Compound  Symmetry  Case  Functional  Remark  Result
NSbTe  P2_1/c  +2% isotropic strain within the (001) plane  PET-OMat-S+D3(BJ) (machine-learned potential)  doubtful: it relaxed to a cell whose proportions differ from the given one's by over 8%  strain-induced change in total energy 1.008 meV atom⁻¹; average in-plane normal stress (+ tensile, − compressive) 0.157 GPa
At3Ga2  I4_1/amd  -1.5% isotropic strain within the (110) plane  r2SCAN  -  strain-induced change in total energy 1.473 meV atom⁻¹; average in-plane normal stress (+ tensile, − compressive) -0.433 GPa
K2Li3I5  C2/m  +3.6% shear strain between [001] and [010]  LDA  -  strain-induced change in total energy 1.276 meV atom⁻¹; σ_shear 0.361 GPa
LiBeP  P4/nmm  +1.5% uniaxial strain along [001]  PET-OMAD-S (machine-learned potential)  -  strain-induced change in total energy 0.941 meV atom⁻¹; uniaxial stress σ (positive in tension) 1.581 GPa
As2Mg2Zn  P3m1  -0.75% isotropic strain within the (0001) plane  LDA  -  strain-induced change in total energy 1.029 meV atom⁻¹; average in-plane normal stress (+ tensile, − compressive) -1.155 GPa
Mg3Pb4S7  R-3m  uniaxially strained by +2.25% along [0001]  PET-MAD-S 1.6 (machine-learned potential)  -  strain-induced change in total energy 3.162 meV atom⁻¹; uniaxial stress σ (positive in tension) 2.033 GPa
β-O5V2  -  +2.4% isotropic strain within the (001) plane  r2SCAN+D3(BJ)  -  strain-induced change in total energy 9.866 meV atom⁻¹; average in-plane normal stress (+ tensile, − compressive) 5.507 GPa
MgLu2GeO6  R3  +2.4% biaxial strain in the (0001) plane, other dimensions held  r2SCAN  -  strain-induced change in total energy 17.37 meV atom⁻¹; average in-plane normal stress (+ tensile, − compressive) 9.945 GPa